Simulation summary

Formula; Symmetry; Method; Result
NbRhIn; Immm; DFT-r2SCAN; "interband part of Im ε(ω) at a photon energy of 0.5 eV 37; interband part of Im ε(ω) at a photon energy of 0.75 eV 34; interband part of Im ε(ω) at a photon energy of 1 eV 35; interband part of Im ε(ω) at a photon energy of 1.25 eV 48; interband part of Im ε(ω) at a photon energy of 1.5 eV 42; interband part of Im ε(ω) at a photon energy of 2 eV 25"
Ba2PdCu; R3m; r2SCAN+rVV10; "interband part of Im ε(ω) at a photon energy of 3 eV 6.3; interband part of Im ε(ω) at a photon energy of 5 eV 2.7"
TiTaNi4; P4/mmm; DFT-r2SCAN; "interband part of Im ε(ω) at a photon energy of 0.5 eV 39; interband part of Im ε(ω) at a photon energy of 0.75 eV 21; interband part of Im ε(ω) at a photon energy of 1 eV 12; interband part of Im ε(ω) at a photon energy of 1.25 eV 15; interband part of Im ε(ω) at a photon energy of 1.5 eV 15; interband part of Im ε(ω) at a photon energy of 2 eV 16"
Ca3Zn2Si4; C2/m; DFT-r2SCAN; "interband part of Im ε(ω) at a photon energy of 3 eV 12; interband part of Im ε(ω) at a photon energy of 5 eV 7.2"
Nb5Te; Cmmm; DFT-r2SCAN; "interband part of Im ε(ω) at a photon energy of 0.5 eV 82; interband part of Im ε(ω) at a photon energy of 0.75 eV 58; interband part of Im ε(ω) at a photon energy of 1 eV 51; interband part of Im ε(ω) at a photon energy of 1.25 eV 47; interband part of Im ε(ω) at a photon energy of 1.5 eV 41; interband part of Im ε(ω) at a photon energy of 2 eV 27"
NiAuSn2; P-3m1; DFT-r2SCAN; "interband part of Im ε(ω) at a photon energy of 0.5 eV 52; interband part of Im ε(ω) at a photon energy of 0.75 eV 37; interband part of Im ε(ω) at a photon energy of 1 eV 38; interband part of Im ε(ω) at a photon energy of 1.25 eV 28; interband part of Im ε(ω) at a photon energy of 1.5 eV 22; interband part of Im ε(ω) at a photon energy of 2 eV 19"
gadolinium dihydride; Fm-3m; DFT-r2SCAN; "interband part of Im ε(ω) at a photon energy of 3 eV 4.6; interband part of Im ε(ω) at a photon energy of 5 eV 4.2"
RuIrZnGe; F-43m; DFT-r2SCAN; "interband part of Im ε(ω) at a photon energy of 0.5 eV 27; interband part of Im ε(ω) at a photon energy of 0.75 eV 13; interband part of Im ε(ω) at a photon energy of 1 eV 6.7; interband part of Im ε(ω) at a photon energy of 1.25 eV 5.0; interband part of Im ε(ω) at a photon energy of 1.5 eV 5.4; interband part of Im ε(ω) at a photon energy of 2 eV 13"
Cu8Al2Si; C2/m; DFT-r2SCAN; "interband part of Im ε(ω) at a photon energy of 3 eV 11; interband part of Im ε(ω) at a photon energy of 5 eV 7.3"
Ta5GeB2; I4/mcm; DFT-r2SCAN; "interband part of Im ε(ω) at a photon energy of 0.5 eV 33; interband part of Im ε(ω) at a photon energy of 0.75 eV 29; interband part of Im ε(ω) at a photon energy of 1 eV 33; interband part of Im ε(ω) at a photon energy of 1.25 eV 34; interband part of Im ε(ω) at a photon energy of 1.5 eV 27; interband part of Im ε(ω) at a photon energy of 2 eV 21"
Mg5Ag2Ga2; C2/m; DFT-r2SCAN; "interband part of Im ε(ω) at a photon energy of 0.5 eV 81; interband part of Im ε(ω) at a photon energy of 0.75 eV 70; interband part of Im ε(ω) at a photon energy of 1 eV 54; interband part of Im ε(ω) at a photon energy of 1.25 eV 48; interband part of Im ε(ω) at a photon energy of 1.5 eV 36; interband part of Im ε(ω) at a photon energy of 2 eV 29"
HfNiIr; Cmcm; DFT-r2SCAN; "interband part of Im ε(ω) at a photon energy of 0.5 eV 34; interband part of Im ε(ω) at a photon energy of 0.75 eV 28; interband part of Im ε(ω) at a photon energy of 1 eV 30; interband part of Im ε(ω) at a photon energy of 1.25 eV 29; interband part of Im ε(ω) at a photon energy of 1.5 eV 25; interband part of Im ε(ω) at a photon energy of 2 eV 28"
LaMgGa; Pnma; DFT-r2SCAN; "interband part of Im ε(ω) at a photon energy of 0.5 eV 37; interband part of Im ε(ω) at a photon energy of 0.75 eV 24; interband part of Im ε(ω) at a photon energy of 1 eV 22; interband part of Im ε(ω) at a photon energy of 1.25 eV 25; interband part of Im ε(ω) at a photon energy of 1.5 eV 32; interband part of Im ε(ω) at a photon energy of 2 eV 30"
Ta2NiB2; Immm; DFT-r2SCAN; "interband part of Im ε(ω) at a photon energy of 0.5 eV 36; interband part of Im ε(ω) at a photon energy of 0.75 eV 36; interband part of Im ε(ω) at a photon energy of 1 eV 34; interband part of Im ε(ω) at a photon energy of 1.25 eV 30; interband part of Im ε(ω) at a photon energy of 1.5 eV 23; interband part of Im ε(ω) at a photon energy of 2 eV 17"
La3Ni2Ga3; C2/m; DFT-r2SCAN; "interband part of Im ε(ω) at a photon energy of 0.5 eV 74; interband part of Im ε(ω) at a photon energy of 0.75 eV 49; interband part of Im ε(ω) at a photon energy of 1 eV 37; interband part of Im ε(ω) at a photon energy of 1.25 eV 33; interband part of Im ε(ω) at a photon energy of 1.5 eV 28; interband part of Im ε(ω) at a photon energy of 2 eV 21"
MnRh3Zn4; P4/mmm; DFT-r2SCAN; "interband part of Im ε(ω) at a photon energy of 0.5 eV 48; interband part of Im ε(ω) at a photon energy of 0.75 eV 33; interband part of Im ε(ω) at a photon energy of 1 eV 28; interband part of Im ε(ω) at a photon energy of 1.25 eV 25; interband part of Im ε(ω) at a photon energy of 1.5 eV 22; interband part of Im ε(ω) at a photon energy of 2 eV 19"
La3Cu4Zn4; Immm; DFT-r2SCAN; "interband part of Im ε(ω) at a photon energy of 0.5 eV 136; interband part of Im ε(ω) at a photon energy of 0.75 eV 65; interband part of Im ε(ω) at a photon energy of 1 eV 43; interband part of Im ε(ω) at a photon energy of 1.25 eV 35; interband part of Im ε(ω) at a photon energy of 1.5 eV 24; interband part of Im ε(ω) at a photon energy of 2 eV 15"
Zr6PtO; P-1; DFT-r2SCAN; "interband part of Im ε(ω) at a photon energy of 0.5 eV 72; interband part of Im ε(ω) at a photon energy of 0.75 eV 49; interband part of Im ε(ω) at a photon energy of 1 eV 37; interband part of Im ε(ω) at a photon energy of 1.25 eV 32; interband part of Im ε(ω) at a photon energy of 1.5 eV 28; interband part of Im ε(ω) at a photon energy of 2 eV 23"
Y6AsTe3Se2; C2/m; r2SCAN+rVV10; "interband part of Im ε(ω) at a photon energy of 0.5 eV 75; interband part of Im ε(ω) at a photon energy of 0.75 eV 20; interband part of Im ε(ω) at a photon energy of 1 eV 6.8; interband part of Im ε(ω) at a photon energy of 1.25 eV 8.4; interband part of Im ε(ω) at a photon energy of 1.5 eV 16; interband part of Im ε(ω) at a photon energy of 2 eV 5.5"
Sc2WSi2; P4/mbm; DFT-r2SCAN; "interband part of Im ε(ω) at a photon energy of 3 eV 13; interband part of Im ε(ω) at a photon energy of 5 eV 8.4"
SmPdCd; P-62m; DFT-r2SCAN; "interband part of Im ε(ω) at a photon energy of 0.5 eV 98; interband part of Im ε(ω) at a photon energy of 0.75 eV 57; interband part of Im ε(ω) at a photon energy of 1 eV 33; interband part of Im ε(ω) at a photon energy of 1.25 eV 22; interband part of Im ε(ω) at a photon energy of 1.5 eV 16; interband part of Im ε(ω) at a photon energy of 2 eV 13"
Ba2SnBiSb; Pmmn; r2SCAN+rVV10; "interband part of Im ε(ω) at a photon energy of 3 eV 11; interband part of Im ε(ω) at a photon energy of 5 eV 6.6"
CuAu6Ga; I4/mmm; DFT-r2SCAN; "interband part of Im ε(ω) at a photon energy of 0.5 eV 129; interband part of Im ε(ω) at a photon energy of 0.75 eV 37; interband part of Im ε(ω) at a photon energy of 1 eV 19; interband part of Im ε(ω) at a photon energy of 1.25 eV 16; interband part of Im ε(ω) at a photon energy of 1.5 eV 8.4; interband part of Im ε(ω) at a photon energy of 2 eV 4.2"
Ti2MnRh2CuAl2; P-4m2; DFT-r2SCAN; "interband part of Im ε(ω) at a photon energy of 0.5 eV 37; interband part of Im ε(ω) at a photon energy of 0.75 eV 24; interband part of Im ε(ω) at a photon energy of 1 eV 20; interband part of Im ε(ω) at a photon energy of 1.25 eV 22; interband part of Im ε(ω) at a photon energy of 1.5 eV 22; interband part of Im ε(ω) at a photon energy of 2 eV 28"